Calculated properties

With r2SCAN+rVV10, we obtain for rhombohedral Hg<sub>2</sub>In<sub>8</sub>S<sub>13</sub>Se<sub>3</sub>Sn (space group No. 160) a volume of 23.8 Å3/atom.
Calculations on cubic Cs<sub>2</sub>Ge<sub>2</sub>Se<sub>5</sub> (space group No. 215) with r2SCAN+rVV10 yield a volume of 40.2 Å3/atom.
Calculations on monoclinic lutetium tritelluride (space group No. 11) with r2SCAN+D4 yield a volume of 33.5 Å3/atom.
With r2SCAN+U, we obtain for triclinic Ni<sub>4</sub>Ta<sub>7</sub>VO<sub>24</sub> (nickel tantalum vanadium oxide) (space group No. 1) a volume of 11.2 Å3/atom.